FePt4Pd3 (I4/mmm)
functional: revTPSS
ΔEf: -0.1 eV atom⁻¹